Calculations on Cs2SbH in I4mm, #107 with r2SCAN+rVV10 yield an incompressibility of 10 GPa.
With r2SCAN, we obtain for Hf4ZrC5 in I4/m, #87 an incompressibility of 243 GPa.